DFT results

Within DFT-PBEsol, V5Ag7 (C2/m) is found to have a mean distance from the Ag site to its 12 nearest neighbours of 2.825 Å.
Ir2ZnAl (Pm-3m) was studied in MACE-MPA-0 (machine-learned potential), where its shear modulus (Hill average) equals 109.8 GPa, its Young's modulus (Hill average) equals 284.4 GPa, its highest zone-centre vibration of the computed cell equals 336.9 cm⁻¹, its energy relative to the Fm-3m order equals 9.985 meV/atom, its Poisson's ratio (Hill average) equals 0.295 and its longitudinal speed of sound in a polycrystal equals 5.116 km/s.
Within DFT-HSE06, NiAlCl6 (C2/m) (+1.5% biaxial strain parallel to (100)) is found to have a net magnetic moment of 0.12 μB per atom.
Within AM05, Co4SiGe (Pmn21) is found to have a density of states within about 0.4 eV of the Fermi level of 1.107 states/eV per atom, a spin polarisation near the Fermi level of -12.48 % and a largest spin moment on one atom of 0.437 μB.
Within PET-MAD-S 1.6 (machine-learned potential), HfTiGe (P-62m) (+2% axial strain along [11-20] at fixed cross-section) is found to have an energy relative to the unstrained cell of 4.600 meV/atom and a uniaxial stress, positive in tension of 4.078 GPa.
Within rev-vdW-DF2, diarsenic tritelluride (As2Te3) (C2/m) (remark: doubtful: it relaxed to a cell whose proportions differ from the given one's by over 8%) is found to have a formation energy of -0.01 eV per atom. In the lab, As2Te3 (monoclinic, C2/m) shows a formation enthalpy of -0.0781 eV/atom (298.15 K).
Within HISS, Mg5Ag6Al (Immm) is found to have a density of states within about 0.4 eV of the Fermi level of 0.228 states/eV per atom.
Within rVV10, Mo2Re2S7Se (P3m1) (at 1.5 GPa) is found to have a density of states within about 0.4 eV of the Fermi level of 0.556 states/eV per atom.
Within HISS, BeSe (P63/mmc) (at 6 GPa) is found to have a volume of 13.8 Å³ per atom.
Ru2As3Bi (Pm) was studied in vdW-DF3-opt2, where its formation energy equals -0.16 eV per atom.
Within OFR2, Y3C2 (R-3m) (constrained to the Y3O2 lattice) is found to have a density of states within about 0.2 eV of the Fermi level of 0.522 states/eV per atom.
Sc2Ag2Cu2MgIn (P-4m2) (constrained to the Sc2Ag2Cu2InGa lattice) was studied in DFT-PBEsol, where its bulk modulus equals 114 GPa.
Within DFT-r2SCAN, HgInGa4Se8 (P-42m) is found to have a lattice constant a of 5.627 Å, a lattice constant c of 11.80 Å, a density of 5.447 g/cm³, a mean distance to the nearest neighbour of 2.489 Å, a shortest distance from Se to its first shell of neighbours of 2.447 Å and a longest distance from Se to its first shell of neighbours of 2.680 Å.
Within DFT (LDA), CdHgZn2Te4 (Cm) ((001) in-plane biaxial strain of +1%, no out-of-plane cell relaxation) (remark: doubtful: the gap is so narrow that the bands may be crossed or inverted) is found to have a calculated band gap of 0.05 eV.
Within PET-OMAD-S (machine-learned potential), Zr4SiN5 (R-3m) is found to have a volume of 11.0 Å³ per atom.
Within DFT-r2SCAN, MgLa2C2 (I4/mmm) is found to have a formation energy of -0.02 eV per atom.